Task: estimate the HSE06 result for Ga4Sn3O12 (P-1).
Answer: computed smallest direct band-gap energy Eg,dir 3.51 eV